Computed values

| crystal | system | method | remark | initial-state O 1s binding-energy shift (relative to its element's mean in the defect-free film) [eV] | initial-state O 1s binding-energy shift (relative to the same atom without the defect) [eV] |
|---|---|---|---|---|---|
| amorphous In-Ga-Zn oxide (In:Ga:Zn = 3:1:1) | O atom (bonded to 3 In and 1 Zn; 2.66 Å from the defect) at an O vacancy holding one H (charge -1; as H on metal; the missing O was bonded to 2 In and 2 Zn; nearest metals Ga at 1.6 Å, In at 1.6 Å, Zn at 2.1 Å, Ga at 3.2 Å and Zn at 3.4 Å) | DFT (r2SCAN) | not checked against measurements; a learned potential made the glass; it may ionize in a larger cell; metals trap two of the electrons, and in HSE06 such forms are almost never as stable as charge +1; without the cell's charged background, about 0.2 eV higher per unit of positive charge; with the core hole its sign may differ | -0.30 | -0.04 |